Q: What does DFT (r2SCAN) give for 1:2 ordered perovskite Ba3MgTa2O9?
A: The heat of formation is -3.31 eV/atom.